Computed values

formula; symmetry; functional; remark; energy of mixing from Ga2AlP3 and Ga2AlAs3 in the Cmc21 structure [meV/atom]
Ga₄Al₂AsP₅; Cm, No. 8; HSE; doubtful: it includes the strain energy of another functional's geometry; 5.840
Ga4Al2As5P; Cm; HISS; doubtful: it includes the strain energy of another functional's geometry; 7.256